DFT results

Crystal  Space group  Case  Theory  Remark  Result
trigonal CrMoN2  P-3m1  at 4 GPa  PBE  doubtful  electronic DOS in a window of about ±0.2 eV centered on the Fermi energy 0.669 states/eV per atom; mean carrier speed at the Fermi energy 4.434 10⁵ m/s
monoclinic GePb3C3Sn  Pm  -2% biaxial strain in the (100) plane  LAK  -  electronic DOS in a window of about ±0.2 eV centered on the Fermi energy 0.162 states/eV per atom
ZnMnSSe  R3m  -  LDA  not the ground state  electronic DOS in a window of about ±0.2 eV centered on the Fermi energy 0.595 states/eV per atom; mean carrier speed at the Fermi energy 2.962 10⁵ m/s; near-E_F spin polarization -15.51 %; maximum local spin moment 3.972 μB
monoclinic MnCoB8  P2/m  +1.5% biaxial strain in the (001) plane  PBE  -  electronic DOS in a window of about ±0.2 eV centered on the Fermi energy 0.346 states/eV per atom; near-E_F spin polarization 0.45 %; maximum local spin moment 0.601 μB; strain energy E_s 4.666 meV/atom; average in-plane stress (tensile positive) 6.949 GPa
hexagonal CuNi  P-6m2  at 2.5 GPa  LDA (VWN)  doubtful  electronic DOS in a window of about ±0.2 eV centered on the Fermi energy 0.875 states/eV per atom; maximum local spin moment 0.000 μB
monoclinic HfNi3Si2Ge2  Pm  at 3 GPa  PBEsol  -  electronic DOS in a window of about ±0.2 eV centered on the Fermi energy 0.436 states/eV per atom
tetragonal K2AgF4  I4/mmm  +1.5% biaxial strain in the (110) plane  r²SCAN  -  electronic DOS in a window of about ±0.2 eV centered on the Fermi energy 0.341 states/eV per atom; strain energy E_s 0.906 meV/atom; average in-plane stress (tensile positive) 0.739 GPa
monoclinic AgCo2Al3  P2/m  -  LAK  -  electronic DOS in a window of about ±0.2 eV centered on the Fermi energy 0.494 states/eV per atom
trigonal Ge2Ga2Te5  P-3m1  -  SCAN  -  electronic DOS in a window of about ±0.2 eV centered on the Fermi energy 0.353 states/eV per atom
RuNi3Ge2Si2  Pm  -2% biaxial strain in the (001) plane  PBE  -  electronic DOS in a window of about ±0.2 eV centered on the Fermi energy 0.269 states/eV per atom; strain energy E_s 9.100 meV/atom; average in-plane stress (tensile positive) -5.557 GPa
cubic Cu2AuBi  F-43m  -  SCAN  -  electronic DOS in a window of about ±0.2 eV centered on the Fermi energy 0.464 states/eV per atom; mean carrier speed at the Fermi energy 6.409 10⁵ m/s
PbCdSe2  Cm  -  LDA  -  electronic DOS in a window of about ±0.2 eV centered on the Fermi energy 0.111 states/eV per atom